Calculated properties

When YNaSiO$_{4}$ (Pnma) is calculated with HSE06, the net magnetic moment is 0.00 μB/atom.